LDA run on Ba6PtAg [No. 38] (remark: doubtful: it relaxed to a cell whose proportions differ from the given one's by over 8%) finished: near-Fermi-level density of states (DOS, window half-width ≈ 0.2 eV) = 0.869 states/eV per atom
OFR2 run on RuCo2Ag [No. 156], under 9 GPa pressure finished: atomic volume = 12.4 A^3/atom